Computed values

r2SCAN meta-GGA gives Sn2AuPdLa (space group P4/nmm) (ε_[110] = +0.75%, uniaxial) an electronic density of states near the Fermi level (within about 0.2 eV) of 0.390 states/eV per atom, a ΔE vs. the undeformed cell of 0.282 meV atom⁻¹ and a longitudinal stress in uniaxial tension (+) or compression (−) of 0.493 GPa.
DFT-LDA predicts that PdFeSc4 (space group P4/mmm) (with the lattice vectors of Sc4FeCo) has an electronic density of states near the Fermi level (within about 0.2 eV) of 0.910 states/eV per atom.
r2SCAN+rVV10 gives NbF4 (space group I4/mmm) an electronic density of states near the Fermi level (within about 0.2 eV) of 0.457 states/eV per atom, an isotropic shear modulus μ (Hill approximation) of 38.68 GPa, a Hill-averaged Young's modulus of 94.74 GPa, a single-crystal elastic constant C11 of 311.8 GPa, a single-crystal elastic constant C12 of 27.24 GPa and a single-crystal elastic constant C13 of 0.55 GPa.
optB86b-vdW predicts that rock-salt zirconium nitride (+2.25% shear, axes [001] and [110]) has an electronic density of states near the Fermi level (within about 0.2 eV) of 0.332 states/eV per atom, a Fermi-surface average of v_F of 10.07 10⁵ m/s, a ΔE vs. the undeformed cell of 1.980 meV atom⁻¹ and a shear component of the stress tensor of 2.454 GPa.